Computed values

* rubidium cadmium zinc oxide (Rb$_{2}$CdZn$_{5}$O$_{7}$) [Pmn2$_{1}$, No. 31]: r2SCAN+rVV10 shear modulus μ 39 GPa, modulus of elasticity in tension 103 GPa